Na2CoH5 (P4/mmm) / r2SCAN meta-GGA / average electron effective mass: 0.78 mₑ
Rb₂NaAl₂P₃O₁₂ (P2₁/c) / r2SCAN meta-GGA / calculated band gap: 5.5 eV
Ba2SrFe2O6 (I4/mmm) / r2SCAN+U / bulk modulus: 110 GPa
LaCs₃F₇ (Cm) / HSE06 hybrid DFT / calculated minimum direct band gap: 1.76 eV